Calculations on the reaction [C4H9O3P]H* + HfI4 → [C4H9O3P]HfI3* + HI at a full inhibitor layer of butylphosphonic acid (bound by BuPO3H2 + OH* → PC4H10O3* + H2O; 3.4 per nm²) on amorphous SiO2 with 4.1 OH per nm² (1.45 nm² cell) with ωB97M-V//r2SCAN+rVV10 (remark: not checked against measurements; one patch of a glass that a learned potential made; the slab has a lower form) yield a transition-state energy (relative to the separated reactants) of -1.77 eV and an activation barrier (from the adsorbed state) of 0.36 eV. Calculations on the reaction NH3(g) → NH2* + H* (dissociative adsorption; NH2 goes to the Ga atom and H to the N atom) at two bonded surface atoms (bare Ga and bare N) on bare GaN(10-10) slab with one Al replacing the nearest like top-layer atom that is not bonded to the active site (cell cross-section 1.32 nm² parallel to the surface) with RPBE//r2SCAN+rVV10 (remark: r2SCAN+rVV10 missed its lab check on barriers; a higher saddle may lie on the way) yield a transition-state energy (relative to the separated reactants) of -0.23 eV and a reverse barrier of 1.29 eV. With PBE0-D3(BJ) on r2SCAN+rVV10 geometries, we obtain for the reaction Si-CH3 + H2O → Si-OH + CH4 of one molecule with one Si-CH3 bond in porous organosilicate glass (SiCOH) with two methyl groups to three Si (modelled as Si27C18O45H54) (at one 1.84 Å bond picked for a low product, with the attacked Si bonded to 3 O and 1 C, and the leaving C to 3 H and 1 Si at angles of 110°, 111° and 111° to the bond) (remark: barely checked against measurements; the glass is a bond-switching model; probably about 0.2 eV too low, to judge by coupled cluster on molecules) a transition-state energy (relative to the free gas and the empty glass) of 1.96 eV and an activation barrier (from the molecule's lowest state beside the bond) of 2.10 eV. Calculations on the reaction Mo(C6H6)2 → C12H11Mo* + H* (by C-H scission) on Pt (111), bare (cell footprint 1.07 nm²) with r2SCAN+rVV10 (remark: this method missed its lab check on barriers; crowded by its periodic images; its electronic state is in doubt) yield a transition-state energy (relative to the separated reactants) of -2.31 eV. With optB88-vdW//r2SCAN+rVV10, we obtain for the reaction [C5H7O2]* + Mo(PhEt)2 → [C5H7O2]Mo(PhEt)* + PhEt (Mo(PhEt)2 = bis(ethylbenzene)molybdenum) at a full inhibitor layer of acetylacetone (enol) (bound by Hacac + OH* → C5H7O2* + H2O; 3.6 per nm²) on amorphous Al2O3 with 7.2 OH per nm² (1.11 nm² cell) (remark: not checked against measurements; from a constrained structure, not a true saddle; one patch of a glass that a learned potential made; the slab has a lower form; the top may be a constrained point on the way into the layer; the true top may be higher) a transition-state energy (relative to the separated reactants) of 1.27 eV. Calculations on the reaction Si-Si + H2O → Si-OH + H-Si of one molecule with one Si-Si bond in non-crystalline SiOₓ of composition x = 1.75 (Si40O70 cell) (at one 2.32 Å bond picked for a low transition state and as typical, with the attacked Si bonded to 3 O and 1 Si, and the leaving Si to 3 O and 1 Si at angles of 103°, 111° and 119° to the bond) with r2SCAN on r2SCAN+rVV10 geometries (remark: barely checked against measurements; the glass is a bond-switching model; other bonds change too; probably about 0.2 eV too low, to judge by coupled cluster on molecules) yield a transition-state energy (relative to the free gas and the empty glass) of 1.72 eV and an activation barrier (from the molecule's lowest state beside the bond) of 2.05 eV. Calculations on the reaction O-H* + Ru(EtCp)2 → O-Ru(EtCp)* + EtCpH (Ru(EtCp)2 = bis(ethylcyclopentadienyl)ruthenium) at a full inhibitor layer of trimethoxy(propyl)silane (bound by Si(nPr)(OMe)3 + H* → SiC5H13O2* + CH4O; 1.6 per nm²) on amorphous Ta2O5 with 4.7 OH per nm² (1.27 nm² cell) with optB88-vdW//r2SCAN+rVV10 (remark: not checked against measurements; an unconfirmed saddle; one patch of a glass that a learned potential made; the slab has a lower form) yield a transition-state energy (relative to the separated reactants) of 0.45 eV, an activation barrier (from the adsorbed state) of 1.68 eV and a shift of the transition-state energy by the inhibitor (inhibited less uninhibited surface, each at its best site) of 0.61 eV. Calculations on the reaction [C2H3O2]* + WCl5 → Cl* + [C2H3O2]WCl4* at a full inhibitor layer of acetic acid (bound by AcOH → C2H3O2* + ½ H2; 7.4 per nm²) on W (110), bare (cell footprint 1.48 nm²) with r2SCAN+rVV10 (remark: not checked against measurements; from a constrained structure, not a true saddle) yield a transition-state energy (relative to the separated reactants) of 2.67 eV. Calculations on the reaction [C2H5O]* + Hf(MeCp)2Me(OMe) → Me* + [C2H5O]Hf(MeCp)2(OMe) (Hf(MeCp)2Me(OMe) = methoxo(methyl)bis(methylcyclopentadienyl)hafnium) at a full inhibitor layer of ethanol (bound by EtOH → C2H5O* + ½ H2; 5.7 per nm²) on Ru (0001), bare (cell footprint 1.57 nm²) with optB88-vdW//r2SCAN+rVV10 (remark: not checked against measurements; an unconfirmed saddle) yield a transition-state energy (relative to the separated reactants) of 1.38 eV and an activation barrier (from the adsorbed state) of 2.21 eV. Calculations on the reaction O-H* + MoO2Cl2 → O-MoO2Cl* + HCl at a full inhibitor layer of ethanol (bound by EtOH + OH* → C2H5O* + H2O; 4.5 per nm²), less one molecule per cell, on hydroxylated monoclinic ZrO2 (-111) surface with a bridging OH density of 4.5 nm⁻² (cell footprint 1.33 nm²) with r2SCAN+rVV10 (remark: not checked against measurements; a higher saddle may lie on the way; an unconfirmed saddle) yield a transition-state energy (relative to the separated reactants) of -1.92 eV, an activation barrier (from the adsorbed state) of 0.29 eV and a shift of the transition-state energy by the inhibitor (inhibited less uninhibited surface, each at its best site) of 0.25 eV. With optB88-vdW//r2SCAN+rVV10, we obtain for the reaction [C5H7O2]* + Hf(MeCp)2Me(OMe) → Me* + [C5H7O2]Hf(MeCp)2(OMe)* (Hf(MeCp)2Me(OMe) = methoxo(methyl)bis(methylcyclopentadienyl)hafnium) at a full inhibitor layer of acetylacetone (enol) (bound by Hacac + OH* → C5H7O2* + H2O; 3.3 per nm²), less one molecule per cell, on amorphous HfO2 surface with an OH density of 6.7 nm⁻² (cell footprint 1.19 nm²) (remark: not checked against measurements; one patch of a glass that a learned potential made) a transition-state energy (relative to the separated reactants) of 1.33 eV and an activation barrier (from the adsorbed state) of 2.45 eV. Calculations on the reaction O-[C3H9Si]* + Hf(NMe2)4 → O-Hf(NMe2)3* + [C3H9Si]NMe2 (Hf(NMe2)4 = tetrakis(dimethylamido)hafnium) at a full inhibitor layer of (dimethylamino)trimethylsilane (bound by SiMe3(NMe2) + H* → SiC3H9* + C2H7N; 2.0 per nm²) on OH- and NH-terminated β-Si3N4(0001) (6.0 OH/nm², 6.0 NH/nm²) (cell footprint 1.50 nm²) with ωB97M-V//r2SCAN+rVV10 (remark: not checked against measurements; from a constrained structure, not a true saddle; the slab has a lower form) yield a transition-state energy (relative to the separated reactants) of 1.55 eV and an activation barrier (from the adsorbed state) of 2.16 eV. With rev-vdW-DF2 on r2SCAN+rVV10 geometries, we obtain for the reaction Si-CH3 + H2 → Si-H + CH4 of one molecule with one Si-CH3 bond in hydrogenated amorphous SiC with 42 atomic percent hydrogen (simulated as Si40C44H60) (one representative site: d(Si–C) = 1.88 Å, attacked Si neighbors 4 C, leaving C neighbors 3 H + 1 Si, ∠Si–C–X = 109°, 112°, 113° from this bond) (remark: barely checked against measurements; the glass is a bond-switching model; other bonds change too; probably about 0.2 eV too low, to judge by coupled cluster on molecules) a transition-state energy (relative to the free gas and the empty glass) of 2.87 eV and an activation barrier (from the molecule's lowest state beside the bond) of 2.65 eV. Calculations on the reaction [C5H7O2]* + MoCp2H2 → H* + [C5H7O2]MoH(C5H5)2* (MoCp2H2 = bis(cyclopentadienyl)dihydridomolybdenum) at a full inhibitor layer of acetylacetone (enol) (bound by Hacac → C5H7O2* + ½ H2; 3.3 per nm²), less one molecule per cell, on Mo (110), bare (cell footprint 1.54 nm²) with r2SCAN+rVV10 (remark: not checked against measurements; from a constrained structure, not a true saddle) yield a transition-state energy (relative to the separated reactants) of 4.39 eV and an activation barrier (from the adsorbed state) of 5.22 eV. With optB88-vdW//r2SCAN+rVV10, we obtain for the reaction [C4H9S]* + Hf(MeCp)2Me(OMe) → Me* + [C4H9S]Hf(MeCp)2(OMe)* (Hf(MeCp)2Me(OMe) = methoxo(methyl)bis(methylcyclopentadienyl)hafnium) at a full inhibitor layer of butanethiol (bound by BuSH → C4H9S* + ½ H2; 6.1 per nm²) on Cu (111), bare (cell footprint 1.48 nm²) (remark: not checked against measurements; a higher saddle may lie on the way; an inhibitor lifts off the surface, over an unknown barrier; includes a rearrangement of the surface; the top may be a constrained point on the way into the layer) a transition-state energy (relative to the separated reactants) of 1.38 eV. Calculations on the reaction B-C + NH3 → B-NH2 + H-C of one molecule with one B-C bond in amorphous SiBCN containing 8 atomic percent hydrogen (modeled as Si28B24N54C8H10) (at one 1.64 Å bond picked for a low transition state and for a low product, with the attacked B bonded to 1 N and 2 C, and the leaving C to 2 B and 2 Si at angles of 91°, 117° and 121° to the bond) with PBE0-D3(BJ) on r2SCAN+rVV10 geometries (remark: barely checked against measurements; the glass is a bond-switching model; this glass's gap and easiest reactions may be those of defects; probably about 0.2 eV too low, to judge by coupled cluster on molecules) yield a transition-state energy (relative to the free gas and the empty glass) of -0.36 eV and an activation barrier (from the molecule's lowest state beside the bond) of 1.13 eV. Calculations on the reaction Ru(EtCp)2 → C14H17Ru* + H* (by C-H scission, with the H going to the surface's N; Ru(EtCp)2 = bis(ethylcyclopentadienyl)ruthenium) on TiN(100) (clean surface) (cell footprint 1.16 nm²) with r2SCAN+rVV10 (remark: this method missed its lab check on barriers; crowded by its periodic images) yield a transition-state energy (relative to the separated reactants) of -0.11 eV. With PBE0-D3(BJ) on r2SCAN+rVV10 geometries, we obtain for the reaction Si-CH3 + HCl → Si-Cl + CH4 of one molecule with one Si-CH3 bond in Si30C10O55H30 model of organosilicate glass (SiCOH) with a methyl-to-silicon ratio of 1:3 (single typical site: bond length 1.84 Å, Si under attack with 3 O and 1 C neighbors, departing C with 3 H and 1 Si neighbors and angles to the bond of 107°, 113° and 114°) (remark: barely checked against measurements; the glass is a bond-switching model; probably about 0.2 eV too low, to judge by coupled cluster on molecules) a transition-state energy (relative to the free gas and the empty glass) of 1.76 eV and an activation barrier (from the molecule's lowest state beside the bond) of 2.17 eV. With rev-vdW-DF2//r2SCAN+rVV10, we obtain for the reaction O-[C6H11]* + Hf(NMe2)4 → O-Hf(NMe2)3* + [C6H11]NMe2 (Hf(NMe2)4 = tetrakis(dimethylamido)hafnium) at a full inhibitor layer of 3-hexyne (bound by hexyne + H* → C6H11*; 2.7 per nm²) on amorphous TiO2 with 4.1 OH per nm² (1.46 nm² cell) (remark: not checked against measurements; one patch of a glass that a learned potential made) a transition-state energy (relative to the separated reactants) of 0.41 eV, an activation barrier (from the adsorbed state) of 0.94 eV, a reaction energy (from the separated reactants to the adsorbed products) of -1.34 eV and a reaction energy (from the separated reactants to the separated products) of -1.09 eV. Calculations on the reaction Si-H + H2 → Si-H + H2 of one molecule with one Si-H bond in hydrogenated amorphous silicon nitride (SiN:H) with 20% H (modelled as Si44N62H26) (at one 1.47 Å bond picked for a low product, with the attacked Si bonded to 1 H and 3 N, and the leaving H to 1 Si) with PBE0-D3(BJ) on r2SCAN+rVV10 geometries (remark: barely checked against measurements; the glass is a bond-switching model; other bonds change too; probably about 0.2 eV too low, to judge by coupled cluster on molecules) yield a transition-state energy (relative to the free gas and the empty glass) of 2.42 eV and an activation barrier (from the molecule's lowest state beside the bond) of 2.60 eV. Calculations on the reaction Si-H + H2O → Si-OH + H2 of one molecule with one Si-H bond in non-crystalline SiCN hydrogenated to 21 at.% H (cell formula Si46N32C26H28) (at a representative 1.49 Å Si–H bond, with the attacked Si coordinated by 1 H, 1 N and 2 C, and the leaving H by 1 Si) with rev-vdW-DF2 on r2SCAN+rVV10 geometries (remark: barely checked against measurements; the glass is a bond-switching model; this glass's gap and easiest reactions may be those of defects; probably about 0.2 eV too low, to judge by coupled cluster on molecules) yield a transition-state energy (relative to the free gas and the empty glass) of 1.40 eV. Calculations on the reaction Al-O + H2O → Al-OH + H-O of one molecule with one Al-O bond in non-crystalline Al2SiO5 (typical-bond average, N = 3) with PBE0-D3(BJ) on r2SCAN+rVV10 geometries (remark: barely checked against measurements; a learned potential made the glass; probably about 0.2 eV too low, to judge by coupled cluster on molecules; the search is unsure in glasses with a metal; at some sites the attacked bond doesn't fully break) yield a transition-state energy (relative to the free gas and the empty glass) of 1.73 eV. With r2SCAN+rVV10, we obtain for the reaction CoCp2 → C10H9Co* + H* (by C-H scission; CoCp2 = bis(cyclopentadienyl)cobalt) on Co (0001), bare (cell footprint 0.84 nm²) (remark: this method missed its lab check on barriers) a transition-state energy (relative to the separated reactants) of -1.00 eV.